First-principles data

RuAl(110)/Pca2_1-Hf<sub>0.5</sub>Zr<sub>0.5</sub>O<sub>2</sub>(001)/RuAl(110) heterostructure under short-circuit boundary conditions, 8 cation planes thick, ordered alloy, CsCl-type RuAl strained to fit the film, abrupt single-domain model, polarization counted from cubic fluorite, with 1/2 O removed for each outermost cation at its top interface, polarized away from the top interface by PBEsol on r2SCAN+rVV10 geometries (remark: not checked against measurements; includes any change in the interface's reconstruction) => energy change from the stoichiometric interface (relative to O2 at 0 K, uncorrected) 3.61 eV per O removed
zero-bias MIM junction of FE ZrO<sub>2</sub>(001) (Pca2_1) with Mo(110) on both sides, 8 cation planes thick, bcc Mo strained to fit the film, abrupt single-domain model, polarization counted from cubic fluorite, with 1 O removed for each outermost cation at its top interface, polarized toward the top interface by r2SCAN+rVV10 (remark: not checked against measurements; an energy is sensitive to the k-mesh; includes any change in the interface's reconstruction) => energy change from the stoichiometric interface (relative to O2 at 0 K, uncorrected) 4.78 eV per O removed
(001)-oriented polar orthorhombic Hf<sub>0.5</sub>Zr<sub>0.5</sub>O<sub>2</sub> (space group Pca2_1) between short-circuited tantalum-terminated TaN(111) electrodes, 8 cation planes thick, ordered alloy, rock-salt TaN strained to fit the film, abrupt single-domain model, polarization counted from cubic fluorite, with 1/2 O removed for each outermost cation at its top interface, polarized toward the top interface by RPBE on r2SCAN+rVV10 geometries (remark: not checked against measurements; an electrode reconstructed; an electrode reconstructed in the reference capacitor; includes any change in the interface's reconstruction) => energy change from the stoichiometric interface (relative to O2 at 0 K, uncorrected) 4.74 eV per O removed